Computed values

DFT (r2SCAN) predicts that a F–La defect pair (FO–LaHf) in hafnon (hafnium orthosilicate) has an association energy (isolated defects minus complex) for (F_O-La_Hf)⁺ from F_O⁺ + La_Hf⁰ of 0.41 eV and an association energy (isolated defects minus complex) for (F_O-La_Hf)⁰ from F_O⁺ + La_Hf⁻ of 0.66 eV.
DFT (r2SCAN) gives an Al–W defect pair (AlHf–WHf) in HZO in Pc (an ordered alloy) an association energy (isolated defects minus complex) for (Al_Hf-W_Hf)²⁺ from Al_Hf⁰ + W_Hf²⁺ of 0.49 eV, an association energy (isolated defects minus complex) for (Al_Hf-W_Hf)⁺ from Al_Hf⁻ + W_Hf²⁺ of 0.73 eV, an association energy (isolated defects minus complex) for (Al_Hf-W_Hf)⁰ from Al_Hf⁻ + W_Hf⁺ of 0.45 eV, an association energy (isolated defects minus complex) for (Al_Hf-W_Hf)⁻ from Al_Hf⁻ + W_Hf⁰ of 0.05 eV and an association energy (isolated defects minus complex) for (Al_Hf-W_Hf)²⁻ from Al_Hf⁻ + W_Hf⁻ of 0.09 eV.
hybrid DFT (HSE06) gives a vacancy–H defect pair (Vac_Al–Hᵢ) in theta-aluminium oxide (remark: v_Al–H_i(-4) may not be converged; v_Al(-3) may not be converged) an association energy (isolated defects minus complex) for (Vac_Al-Hᵢ)⁴⁻ from Vac_Al³⁻ + Hᵢ⁻ of -0.77 eV.
hybrid DFT (HSE06) predicts that a Sn–Sn defect pair (SnGa–SnGa) in β-gallia in C2/m has an association energy (isolated defects minus complex) for (Sn_Ga-Sn_Ga)²⁺ from Sn_Ga⁺ + Sn_Ga⁺ of -0.49 eV.
hybrid DFT (HSE06) gives an O–Sn defect pair (OP–SnIn) in zincblende indium(III) phosphide an association energy (isolated defects minus complex) for Fermi energy at the valence band edge of -0.45 eV, an association energy (isolated defects minus complex) for Fermi energy at mid-gap of -0.09 eV, an association energy (isolated defects minus complex) for Fermi energy at the conduction band edge of 1.05 eV and an association energy (isolated defects minus complex) for neutral defects of 1.05 eV.
hybrid DFT (HSE06) gives an As–Mg defect pair (AsSi–MgSi) in 4H-silicon carbide in P6₃mc an association energy (isolated defects minus complex) for Fermi energy at the valence band edge of -0.16 eV, an association energy (isolated defects minus complex) for Fermi energy at mid-gap of 0.88 eV, an association energy (isolated defects minus complex) for Fermi energy at the conduction band edge of 0.88 eV and an association energy (isolated defects minus complex) for neutral defects of 2.96 eV.
DFT (r2SCAN) gives an Al–F defect pair (Al_Ga–Fᵢ) in IGZO in P2/m (an ordered alloy) (remark: Al_Ga–F_i(+1) can rearrange into a lower defect; Al_Ga–F_i can rearrange into a lower defect; F_i(+1) can rearrange into a lower defect; F_i can rearrange into a lower defect) an association energy (isolated defects minus complex) for (Al_Ga-Fᵢ)⁺ from Al_Ga⁰ + Fᵢ⁺ of 0.17 eV.
hybrid DFT (HSE06) gives a La–La defect pair (LaHf–LaHf) in monoclinic hafnium dioxide in P2₁/c (remark: the host may rearrange around La_Hf–La_Hf(0)) an association energy (isolated defects minus complex) for neutral defects of 0.83 eV.
hybrid DFT (HSE06) predicts that Ge on Si's site next to P on Si's site in diamond cubic Si in Fd-3m has an association energy (isolated defects minus complex) for (Ge_Si-P_Si)⁺ from Ge_Si⁰ + P_Si⁺ of 0.00 eV.
hybrid DFT (HSE06) predicts that an Al–Mg defect pair (AlZr–MgZr) in monoclinic zirconium oxide (remark: the host may rearrange around Al_Zr–Mg_Zr(0)) has an association energy (isolated defects minus complex) for (Al_Zr-Mg_Zr)⁰ from Al_Zr⁰ + Mg_Zr⁰ of 1.18 eV.
hybrid DFT (HSE06) gives a S–H defect pair (S_O–Hᵢ) in alpha-quartz silicon dioxide an association energy (isolated defects minus complex) for (S_O-Hᵢ)⁺ from S_O⁰ + Hᵢ⁺ of 0.37 eV and an association energy (isolated defects minus complex) for (S_O-Hᵢ)⁻ from S_O⁰ + Hᵢ⁻ of 0.57 eV.
hybrid DFT (HSE06) gives an O–Y defect pair (OF–YCa) in fluorite calcium fluoride (remark: the host may rearrange around O_F–Y_Ca(-2); the host may rearrange around Y_Ca(-1)) an association energy (isolated defects minus complex) for (O_F-Y_Ca)²⁻ from O_F⁻ + Y_Ca⁻ of 0.03 eV.